Simulation summary

Within transition-state theory with Eckart tunneling on ωB97M-V//ωB97X-D3(BJ), the gas-phase oxidative addition MoCp2 + GeH4 → MoH(GeH3)Cp2 (remark: this method missed its lab check on rates; spin-contaminated; needs a change of spin, so may be far slower; another path, which needs no crossing of spins, may set the rate; may be far slower at low pressure) is found to have a log10 of the HPL rate coefficient (cm³ molecule⁻¹ s⁻¹) on the singlet PES at 100 °C of -17.7, a log10 of the HPL rate coefficient (cm³ molecule⁻¹ s⁻¹) on the singlet PES at 200 °C of -16.6, a log10 of the HPL rate coefficient (cm³ molecule⁻¹ s⁻¹) on the singlet PES at 300 °C of -15.9 and a log10 of the HPL rate coefficient (cm³ molecule⁻¹ s⁻¹) on the singlet PES at 400 °C of -15.4.
the homogeneous gas-phase protolytic reaction between Mo(NH2)Cl4 and NH3 producing Mo(NH2)2Cl3 and HCl was studied in transition-state theory with Eckart tunneling on r²SCAN-D4//ωB97X-D3(BJ) (remark: the same calculation in ωB97M-V missed its lab check on rates), where its common logarithm of the high-pressure limiting rate coefficient in cm³ molecule⁻¹ s⁻¹ at 100 °C equals -17.5, its common logarithm of the high-pressure limiting rate coefficient in cm³ molecule⁻¹ s⁻¹ at 200 °C equals -16.7, its common logarithm of the high-pressure limiting rate coefficient in cm³ molecule⁻¹ s⁻¹ at 300 °C equals -16.1 and its common logarithm of the high-pressure limiting rate coefficient in cm³ molecule⁻¹ s⁻¹ at 400 °C equals -15.7.
the homogeneous gas-phase protolytic reaction between SiF3OH and H2O producing SiF2(OH)2 and HF was studied in transition-state theory with Eckart tunneling on ωB97M-V//ωB97X-D3(BJ) (remark: this method missed its lab check on rates), where its common logarithm of the high-pressure limiting rate coefficient in cm³ molecule⁻¹ s⁻¹ at 100 °C equals -26.9, its common logarithm of the high-pressure limiting rate coefficient in cm³ molecule⁻¹ s⁻¹ at 200 °C equals -24.3, its common logarithm of the high-pressure limiting rate coefficient in cm³ molecule⁻¹ s⁻¹ at 300 °C equals -22.5 and its common logarithm of the high-pressure limiting rate coefficient in cm³ molecule⁻¹ s⁻¹ at 400 °C equals -21.2.
Within transition-state theory with Eckart tunneling on ωB97M-V//ωB97X-D3(BJ), the gas-phase protolysis InHCl2 + H2 → InH2Cl + HCl (remark: this method missed its lab check on rates) is found to have a common logarithm of the high-pressure limiting rate coefficient in cm³ molecule⁻¹ s⁻¹ at 100 °C of -29.4, a common logarithm of the high-pressure limiting rate coefficient in cm³ molecule⁻¹ s⁻¹ at 200 °C of -25.7, a common logarithm of the high-pressure limiting rate coefficient in cm³ molecule⁻¹ s⁻¹ at 300 °C of -23.2 and a common logarithm of the high-pressure limiting rate coefficient in cm³ molecule⁻¹ s⁻¹ at 400 °C of -21.5.
RuCl2(CO)2 + CH3OH → RuH(CH3O)Cl2(CO)2 (gas phase, oxidative addition) was studied in transition-state theory with Eckart tunneling on CCSD(T)//ωB97X-D3(BJ) (remark: the same calculation in ωB97M-V missed its lab check on rates; may be far slower at low pressure; the pair may be trapped as a complex; its basis overbinds saddles with such heavy atoms, so the barrier is probably too low), where its common logarithm of the high-pressure limiting rate coefficient in cm³ molecule⁻¹ s⁻¹ at 100 °C equals -30.1, its common logarithm of the high-pressure limiting rate coefficient in cm³ molecule⁻¹ s⁻¹ at 200 °C equals -26.8, its common logarithm of the high-pressure limiting rate coefficient in cm³ molecule⁻¹ s⁻¹ at 300 °C equals -24.5 and its common logarithm of the high-pressure limiting rate coefficient in cm³ molecule⁻¹ s⁻¹ at 400 °C equals -22.9.
the gas-phase ligand exchange Ir(Me-amd)(CO)2 + AlCl3 → IrCl(CO)2 + Al(Me-amd)Cl2 (Me-amd: N,N'-dimethylacetamidinate) was studied in transition-state theory with Eckart tunneling on ωB97M-V//ωB97X-D3(BJ) (remark: not checked against measurements; in ωB97M-V at 300 °C it's limited by collisions, so only an upper bound; overstated, as the saddle lies below the reactants; the pair may be trapped as a complex), where its common logarithm of the high-pressure limiting rate coefficient in cm³ molecule⁻¹ s⁻¹ at 100 °C equals -9.7, its common logarithm of the high-pressure limiting rate coefficient in cm³ molecule⁻¹ s⁻¹ at 200 °C equals -9.7, its common logarithm of the high-pressure limiting rate coefficient in cm³ molecule⁻¹ s⁻¹ at 300 °C equals -9.7 and its common logarithm of the high-pressure limiting rate coefficient in cm³ molecule⁻¹ s⁻¹ at 400 °C equals -9.6.
the gas-phase ligand exchange W(CH3)6 + BH3 → WH(CH3)5 + BH2CH3 was studied in transition-state theory with Eckart tunneling on PBE0-D3(BJ)//ωB97X-D3(BJ) (ωB97X-V for some structures) (remark: not checked against measurements; overstated, as the saddle lies below the reactants), where its common logarithm of the high-pressure limiting rate coefficient in cm³ molecule⁻¹ s⁻¹ at 100 °C equals -12.5, its common logarithm of the high-pressure limiting rate coefficient in cm³ molecule⁻¹ s⁻¹ at 200 °C equals -12.7, its common logarithm of the high-pressure limiting rate coefficient in cm³ molecule⁻¹ s⁻¹ at 300 °C equals -12.7 and its common logarithm of the high-pressure limiting rate coefficient in cm³ molecule⁻¹ s⁻¹ at 400 °C equals -12.7.
the homogeneous gas-phase protolytic reaction between TaBr3I2 and HI producing TaBr2I3 and HBr was studied in transition-state theory with Eckart tunneling on PBE0-D3(BJ)//ωB97X-D3(BJ) (remark: the same calculation in ωB97M-V missed its lab check on rates), where its common logarithm of the high-pressure limiting rate coefficient in cm³ molecule⁻¹ s⁻¹ at 100 °C equals -15.7, its common logarithm of the high-pressure limiting rate coefficient in cm³ molecule⁻¹ s⁻¹ at 200 °C equals -15.3, its common logarithm of the high-pressure limiting rate coefficient in cm³ molecule⁻¹ s⁻¹ at 300 °C equals -15.0 and its common logarithm of the high-pressure limiting rate coefficient in cm³ molecule⁻¹ s⁻¹ at 400 °C equals -14.8.
the homogeneous gas-phase protolytic reaction between RuCl2(CO)3 and N2H4 producing Ru(NH2NH)Cl(CO)3 and HCl was studied in transition-state theory with Eckart tunneling on PW6B95-D3(BJ)//ωB97X-D3(BJ) (remark: the same calculation in ωB97M-V missed its lab check on rates; overstated, as the saddle lies below the reactants; the pair may be trapped as a complex), where its common logarithm of the high-pressure limiting rate coefficient in cm³ molecule⁻¹ s⁻¹ at 100 °C equals -11.3, its common logarithm of the high-pressure limiting rate coefficient in cm³ molecule⁻¹ s⁻¹ at 200 °C equals -12.0, its common logarithm of the high-pressure limiting rate coefficient in cm³ molecule⁻¹ s⁻¹ at 300 °C equals -12.4 and its common logarithm of the high-pressure limiting rate coefficient in cm³ molecule⁻¹ s⁻¹ at 400 °C equals -12.7.
the gas-phase abstraction Mo(PhMe)2 + CH3 → Mo(cyclo[C(CH2)CHCHCHCHCH])(PhMe) + CH4 was studied in transition-state theory with Eckart tunneling on r²SCAN-D4//ωB97X-D3(BJ) (remark: not checked against measurements), where its common logarithm of the high-pressure limiting rate coefficient in cm³ molecule⁻¹ s⁻¹ at 100 °C equals -17.2, its common logarithm of the high-pressure limiting rate coefficient in cm³ molecule⁻¹ s⁻¹ at 200 °C equals -16.5, its common logarithm of the high-pressure limiting rate coefficient in cm³ molecule⁻¹ s⁻¹ at 300 °C equals -16.0 and its common logarithm of the high-pressure limiting rate coefficient in cm³ molecule⁻¹ s⁻¹ at 400 °C equals -15.5.
Within transition-state theory with Eckart tunneling on PBE0-D3(BJ)//ωB97X-D3(BJ), the gas-phase protolysis WHCp2(OH) + H2O → WCp2(OH)2 + H2 (remark: the same calculation in ωB97M-V missed its lab check on rates) is found to have a common logarithm of the high-pressure limiting rate coefficient in cm³ molecule⁻¹ s⁻¹ at 100 °C of -38.7, a common logarithm of the high-pressure limiting rate coefficient in cm³ molecule⁻¹ s⁻¹ at 200 °C of -33.2, a common logarithm of the high-pressure limiting rate coefficient in cm³ molecule⁻¹ s⁻¹ at 300 °C of -29.6 and a common logarithm of the high-pressure limiting rate coefficient in cm³ molecule⁻¹ s⁻¹ at 400 °C of -27.1.
Within transition-state theory with Eckart tunneling on ωB97M-V//ωB97X-D3(BJ), the gas-phase protolysis Sn(CH3O)Cl3 + CH3OH → Sn(CH3O)2Cl2 + HCl (remark: this method missed its lab check on rates) is found to have a common logarithm of the high-pressure limiting rate coefficient in cm³ molecule⁻¹ s⁻¹ at 100 °C of -20.9, a common logarithm of the high-pressure limiting rate coefficient in cm³ molecule⁻¹ s⁻¹ at 200 °C of -19.6, a common logarithm of the high-pressure limiting rate coefficient in cm³ molecule⁻¹ s⁻¹ at 300 °C of -18.8 and a common logarithm of the high-pressure limiting rate coefficient in cm³ molecule⁻¹ s⁻¹ at 400 °C of -18.1.
the gas-phase oxidative addition WCp2 + CH4 → WH(CH3)Cp2 was studied in transition-state theory with Eckart tunneling on r²SCAN-D4//ωB97X-D3(BJ) (remark: the same calculation in ωB97M-V missed its lab check on rates; needs a change of spin, so may be far slower; may be far slower at low pressure; a path in another spin may be far faster; strong spin-orbit coupling is left out), where its log10 of the triplet-channel high-pressure limiting rate coefficient in cm³ molecule⁻¹ s⁻¹ at 100 °C equals -34.0, its log10 of the triplet-channel high-pressure limiting rate coefficient in cm³ molecule⁻¹ s⁻¹ at 200 °C equals -29.3, its log10 of the triplet-channel high-pressure limiting rate coefficient in cm³ molecule⁻¹ s⁻¹ at 300 °C equals -26.2 and its log10 of the triplet-channel high-pressure limiting rate coefficient in cm³ molecule⁻¹ s⁻¹ at 400 °C equals -24.0.
Within transition-state theory with Eckart tunneling on r²SCAN-D4//ωB97X-D3(BJ), MoCl4 + GeH4 → MoH(GeH3)Cl4 (gas phase, oxidative addition) (remark: the same calculation in ωB97M-V missed its lab check on rates; part of the path wasn't followed, so the barrier may be higher; needs a change of spin, so may be far slower; may be far slower at low pressure; a path in another spin may be far faster) is found to have a log10 of the HPL rate coefficient (cm³ molecule⁻¹ s⁻¹) on the singlet PES at 100 °C of -30.3, a log10 of the HPL rate coefficient (cm³ molecule⁻¹ s⁻¹) on the singlet PES at 200 °C of -26.7, a log10 of the HPL rate coefficient (cm³ molecule⁻¹ s⁻¹) on the singlet PES at 300 °C of -24.3 and a log10 of the HPL rate coefficient (cm³ molecule⁻¹ s⁻¹) on the singlet PES at 400 °C of -22.6.
the gas-phase reaction Ru(cymene) + C6H5OH → RuH(OC6H5)(cymene) (second reactant: a molecular model of a phenolic hydroxyl; surface modeled: an oxidised carbon mask, or a resist; cymene: p-cymene) was studied in transition-state theory with Eckart tunneling on PBE0-D3(BJ)//ωB97X-D3(BJ) (ωB97X-V for some structures) (remark: not checked against measurements; another of the model's groups binds in the highest saddle, which may lie too low; needs a change of spin, so may be far slower; another path, which needs no crossing of spins, may set the rate; overstated, as the saddle lies below the reactants), where its log10 of the HPL rate coefficient (cm³ molecule⁻¹ s⁻¹) on the singlet PES at 100 °C equals -9.6, its log10 of the HPL rate coefficient (cm³ molecule⁻¹ s⁻¹) on the singlet PES at 200 °C equals -10.2, its log10 of the HPL rate coefficient (cm³ molecule⁻¹ s⁻¹) on the singlet PES at 300 °C equals -11.4 and its log10 of the HPL rate coefficient (cm³ molecule⁻¹ s⁻¹) on the singlet PES at 400 °C equals -12.2.
Within transition-state theory with Eckart tunneling on r²SCAN-D4//ωB97X-D3(BJ), the gas-phase reaction Ru(C2H5)Cp(CO)2 + Si(OH)(OSiH3)3 → Ru(OSi(OSiH3)3)Cp(CO)2 + C2H6 (second reactant: a molecular model of a lone silanol; surface modeled: silica) (remark: not checked against measurements; a lower saddle may exist) is found to have a common logarithm of the high-pressure limiting rate coefficient in cm³ molecule⁻¹ s⁻¹ at 100 °C of -35.0, a common logarithm of the high-pressure limiting rate coefficient in cm³ molecule⁻¹ s⁻¹ at 200 °C of -31.2, a common logarithm of the high-pressure limiting rate coefficient in cm³ molecule⁻¹ s⁻¹ at 300 °C of -28.8 and a common logarithm of the high-pressure limiting rate coefficient in cm³ molecule⁻¹ s⁻¹ at 400 °C of -27.0.
Within transition-state theory with Eckart tunneling on r²SCAN-D4//ωB97X-D3(BJ), the homogeneous gas-phase protolytic reaction between AlH(CH3)2 and H2 producing AlH2(CH3) and CH4 (remark: the same calculation in ωB97M-V missed its lab check on rates) is found to have a common logarithm of the high-pressure limiting rate coefficient in cm³ molecule⁻¹ s⁻¹ at 100 °C of -24.6, a common logarithm of the high-pressure limiting rate coefficient in cm³ molecule⁻¹ s⁻¹ at 200 °C of -22.0, a common logarithm of the high-pressure limiting rate coefficient in cm³ molecule⁻¹ s⁻¹ at 300 °C of -20.3 and a common logarithm of the high-pressure limiting rate coefficient in cm³ molecule⁻¹ s⁻¹ at 400 °C of -19.1.
Within transition-state theory with Eckart tunneling on ωB97M-V//ωB97X-D3(BJ), the gas-phase protolysis Ru(CH3)Cp(CO)2 + CH3CH2OH → Ru(CH3CH2O)Cp(CO)2 + CH4 (remark: this method missed its lab check on rates; another path may be far faster) is found to have a common logarithm of the high-pressure limiting rate coefficient in cm³ molecule⁻¹ s⁻¹ at 100 °C of -43.8, a common logarithm of the high-pressure limiting rate coefficient in cm³ molecule⁻¹ s⁻¹ at 200 °C of -37.7, a common logarithm of the high-pressure limiting rate coefficient in cm³ molecule⁻¹ s⁻¹ at 300 °C of -33.7 and a common logarithm of the high-pressure limiting rate coefficient in cm³ molecule⁻¹ s⁻¹ at 400 °C of -30.9.
the bimolecular gas-phase addition step HF + MoO2Br2 → MoO(OH)Br2F was studied in transition-state theory with Eckart tunneling on PBE0-D3(BJ)//ωB97X-D3(BJ) (remark: not checked against measurements; may be far slower at low pressure), where its common logarithm of the high-pressure limiting rate coefficient in cm³ molecule⁻¹ s⁻¹ at 100 °C equals -21.1, its common logarithm of the high-pressure limiting rate coefficient in cm³ molecule⁻¹ s⁻¹ at 200 °C equals -19.5, its common logarithm of the high-pressure limiting rate coefficient in cm³ molecule⁻¹ s⁻¹ at 300 °C equals -18.4 and its common logarithm of the high-pressure limiting rate coefficient in cm³ molecule⁻¹ s⁻¹ at 400 °C equals -17.6.
Within transition-state theory with Eckart tunneling on PW6B95-D3(BJ)//ωB97X-D3(BJ), the gas-phase reaction of Ir(acac)(CO)2 with GeH4 to give IrH(CO)2 and GeH3OC(CH3)(CHC(CH3)(O)) by ligand exchange (acac: acetylacetonate) (remark: not checked against measurements) is found to have a common logarithm of the high-pressure limiting rate coefficient in cm³ molecule⁻¹ s⁻¹ at 100 °C of -34.2, a common logarithm of the high-pressure limiting rate coefficient in cm³ molecule⁻¹ s⁻¹ at 200 °C of -28.3, a common logarithm of the high-pressure limiting rate coefficient in cm³ molecule⁻¹ s⁻¹ at 300 °C of -25.3 and a common logarithm of the high-pressure limiting rate coefficient in cm³ molecule⁻¹ s⁻¹ at 400 °C of -23.5.
Within transition-state theory with Eckart tunneling on r²SCAN-D4//ωB97X-D3(BJ), the homogeneous gas reaction Pt(CH3)2(CO)2 + OH → Pt(CH2)(CH3)(CO)2 + H2O (abstraction route) (remark: not checked against measurements; overstated, as the saddle lies below the reactants) is found to have a common logarithm of the high-pressure limiting rate coefficient in cm³ molecule⁻¹ s⁻¹ at 100 °C of -9.7, a common logarithm of the high-pressure limiting rate coefficient in cm³ molecule⁻¹ s⁻¹ at 200 °C of -10.2, a common logarithm of the high-pressure limiting rate coefficient in cm³ molecule⁻¹ s⁻¹ at 300 °C of -10.5 and a common logarithm of the high-pressure limiting rate coefficient in cm³ molecule⁻¹ s⁻¹ at 400 °C of -10.8.
Within transition-state theory with Eckart tunneling on ωB97M-V//ωB97X-D3(BJ), the exchange reaction NbF5(g) + GeH4(g) → NbHF4(g) + GeH3F(g) (remark: not checked against measurements) is found to have a common logarithm of the high-pressure limiting rate coefficient in cm³ molecule⁻¹ s⁻¹ at 100 °C of -27.3, a common logarithm of the high-pressure limiting rate coefficient in cm³ molecule⁻¹ s⁻¹ at 200 °C of -24.2, a common logarithm of the high-pressure limiting rate coefficient in cm³ molecule⁻¹ s⁻¹ at 300 °C of -22.2 and a common logarithm of the high-pressure limiting rate coefficient in cm³ molecule⁻¹ s⁻¹ at 400 °C of -20.7.
Within transition-state theory with Eckart tunneling on PBE0-D3(BJ)//ωB97X-D3(BJ), the gas-phase protolysis TaBr5 + CH3CH2OH → Ta(CH3CH2O)Br4 + HBr (remark: the same calculation in ωB97M-V missed its lab check on rates; overstated, as the saddle lies below the reactants) is found to have a common logarithm of the high-pressure limiting rate coefficient in cm³ molecule⁻¹ s⁻¹ at 100 °C of -13.2, a common logarithm of the high-pressure limiting rate coefficient in cm³ molecule⁻¹ s⁻¹ at 200 °C of -13.5, a common logarithm of the high-pressure limiting rate coefficient in cm³ molecule⁻¹ s⁻¹ at 300 °C of -13.7 and a common logarithm of the high-pressure limiting rate coefficient in cm³ molecule⁻¹ s⁻¹ at 400 °C of -13.8.
Within transition-state theory with Eckart tunneling on PBE0-D3(BJ)//ωB97X-D3(BJ), the gas-phase ligand exchange Sc(Me-amd)3 + BH3 → ScH(Me-amd)2 + BH2N(C(CH3)(NCH3))(CH3) (Me-amd: N,N'-dimethylacetamidinate) (remark: not checked against measurements; a lower saddle may exist; overstated, as the saddle lies below the reactants; the pair may be trapped as a complex) is found to have a common logarithm of the high-pressure limiting rate coefficient in cm³ molecule⁻¹ s⁻¹ at 100 °C of -15.2, a common logarithm of the high-pressure limiting rate coefficient in cm³ molecule⁻¹ s⁻¹ at 200 °C of -14.9, a common logarithm of the high-pressure limiting rate coefficient in cm³ molecule⁻¹ s⁻¹ at 300 °C of -14.7 and a common logarithm of the high-pressure limiting rate coefficient in cm³ molecule⁻¹ s⁻¹ at 400 °C of -14.5.
Within transition-state theory with Eckart tunneling on PW6B95-D3(BJ)//ωB97X-D3(BJ), the gas-phase insertion SiH(CH3)3 + SiCl2 → CH3SiH(CH3)SiCl2CH3 (remark: the same calculation in ωB97M-V missed its lab check on rates; may be far slower at low pressure) is found to have a common logarithm of the high-pressure limiting rate coefficient in cm³ molecule⁻¹ s⁻¹ at 100 °C of -28.5, a common logarithm of the high-pressure limiting rate coefficient in cm³ molecule⁻¹ s⁻¹ at 200 °C of -25.7, a common logarithm of the high-pressure limiting rate coefficient in cm³ molecule⁻¹ s⁻¹ at 300 °C of -23.8 and a common logarithm of the high-pressure limiting rate coefficient in cm³ molecule⁻¹ s⁻¹ at 400 °C of -22.5.
Within transition-state theory with Eckart tunneling on ωB97M-V//ωB97X-D3(BJ), the bimolecular gas-phase addition step HCOOH + MoO2Cl2 → MoO(HCOO)(OH)Cl2 (remark: not checked against measurements; may be far slower at low pressure) is found to have a common logarithm of the high-pressure limiting rate coefficient in cm³ molecule⁻¹ s⁻¹ at 100 °C of -17.4, a common logarithm of the high-pressure limiting rate coefficient in cm³ molecule⁻¹ s⁻¹ at 200 °C of -16.9, a common logarithm of the high-pressure limiting rate coefficient in cm³ molecule⁻¹ s⁻¹ at 300 °C of -16.6 and a common logarithm of the high-pressure limiting rate coefficient in cm³ molecule⁻¹ s⁻¹ at 400 °C of -16.3.
the gas-phase reaction SiCl(CH3)3 + SiH3NHSiH3 → Si(CH3)3(N(SiH3)2) + HCl (second reactant: a molecular model of an imide bridge; surface modeled: silicon nitride) was studied in transition-state theory with Eckart tunneling on r²SCAN-D4//ωB97X-D3(BJ) (remark: not checked against measurements), where its common logarithm of the high-pressure limiting rate coefficient in cm³ molecule⁻¹ s⁻¹ at 100 °C equals -33.3.
Within transition-state theory with Eckart tunneling on r²SCAN-D4//ωB97X-D3(BJ), the gas-phase protolysis WH(CH3O)Cp2 + CH3OH → W(CH3O)2Cp2 + H2 (remark: the same calculation in ωB97M-V missed its lab check on rates) is found to have a common logarithm of the high-pressure limiting rate coefficient in cm³ molecule⁻¹ s⁻¹ at 100 °C of -38.6, a common logarithm of the high-pressure limiting rate coefficient in cm³ molecule⁻¹ s⁻¹ at 200 °C of -33.4, a common logarithm of the high-pressure limiting rate coefficient in cm³ molecule⁻¹ s⁻¹ at 300 °C of -30.0 and a common logarithm of the high-pressure limiting rate coefficient in cm³ molecule⁻¹ s⁻¹ at 400 °C of -27.5.
the homogeneous gas-phase protolytic reaction between MoI4 and HCOOH producing Mo(HCOO)I3 and HI was studied in transition-state theory with Eckart tunneling on PBE0-D3(BJ)//ωB97X-D3(BJ) (remark: the same calculation in ωB97M-V missed its lab check on rates), where its common logarithm of the high-pressure limiting rate coefficient in cm³ molecule⁻¹ s⁻¹ at 100 °C equals -19.4, its common logarithm of the high-pressure limiting rate coefficient in cm³ molecule⁻¹ s⁻¹ at 200 °C equals -18.2, its common logarithm of the high-pressure limiting rate coefficient in cm³ molecule⁻¹ s⁻¹ at 300 °C equals -17.4 and its common logarithm of the high-pressure limiting rate coefficient in cm³ molecule⁻¹ s⁻¹ at 400 °C equals -16.8.
the homogeneous gas-phase protolytic reaction between SiHCl3 and PH3 producing PH2SiCl3 and H2 was studied in transition-state theory with Eckart tunneling on CCSD(T)//ωB97X-D3(BJ) (remark: the same calculation in ωB97M-V missed its lab check on rates), where its common logarithm of the high-pressure limiting rate coefficient in cm³ molecule⁻¹ s⁻¹ at 100 °C equals -46.8, its common logarithm of the high-pressure limiting rate coefficient in cm³ molecule⁻¹ s⁻¹ at 200 °C equals -40.1, its common logarithm of the high-pressure limiting rate coefficient in cm³ molecule⁻¹ s⁻¹ at 300 °C equals -35.5 and its common logarithm of the high-pressure limiting rate coefficient in cm³ molecule⁻¹ s⁻¹ at 400 °C equals -32.2.
the gas-phase protolysis TaH3Cp2 + CH3OH → TaH2(CH3O)Cp2 + H2 was studied in transition-state theory with Eckart tunneling on r²SCAN-D4//ωB97X-D3(BJ) (remark: the same calculation in ωB97M-V missed its lab check on rates), where its common logarithm of the high-pressure limiting rate coefficient in cm³ molecule⁻¹ s⁻¹ at 100 °C equals -29.8, its common logarithm of the high-pressure limiting rate coefficient in cm³ molecule⁻¹ s⁻¹ at 200 °C equals -26.5, its common logarithm of the high-pressure limiting rate coefficient in cm³ molecule⁻¹ s⁻¹ at 300 °C equals -24.3 and its common logarithm of the high-pressure limiting rate coefficient in cm³ molecule⁻¹ s⁻¹ at 400 °C equals -22.8.
RhH(CO)3 + N2H4 → RhH(NH2)2(CO)3 (gas phase, oxidative addition) was studied in transition-state theory with Eckart tunneling on PBE0-D3(BJ)//ωB97X-D3(BJ) (remark: the same calculation in ωB97M-V missed its lab check on rates; spin-contaminated; may be far slower at low pressure), where its common logarithm of the high-pressure limiting rate coefficient in cm³ molecule⁻¹ s⁻¹ at 100 °C equals -44.3, its common logarithm of the high-pressure limiting rate coefficient in cm³ molecule⁻¹ s⁻¹ at 200 °C equals -37.6, its common logarithm of the high-pressure limiting rate coefficient in cm³ molecule⁻¹ s⁻¹ at 300 °C equals -33.3 and its common logarithm of the high-pressure limiting rate coefficient in cm³ molecule⁻¹ s⁻¹ at 400 °C equals -30.2.